Calculations on HfGeSe4 [I41/a] (uniaxial [100] strain of -1.2%) with r²SCAN+D3(BJ) yield a DOS within ~0.4 eV of E_F of 0.221 states/eV per atom.

Calculations on Sc3In2Al [P4/mmm] with vdW-DF-cx yield a calculated VBM–CBM gap of 0.00 eV.